First-principles data

r²SCAN+SOC + Boltzmann transport with a constant relaxation time run on LaRhZn [Pnma], r2SCAN structure, axes b < a < c (remark: the same calculation in r2SCAN missed its lab check on Hall coefficients for a constant mean free path; a component's sign depends on the scattering that is assumed; so anisotropic that a polycrystal's value can lie far from the mean) finished: ordinary low-field Hall coefficient RH for B ∥ a at 295 K (negative for electrons) = -6.13 ×10⁻¹⁰ m³/C, initial slope dρ_H/dB of the ordinary Hall resistivity for B ∥ b at 295 K (negative if electron-like) = -4.11 ×10⁻¹⁰ m³/C, low-field ordinary Hall coefficient RH at 295 K for B ∥ c = 0.544 ×10⁻¹⁰ m³/C, ordinary ⟨RH⟩ (295 K, B → 0, orientation average) = -3.23 ×10⁻¹⁰ m³/C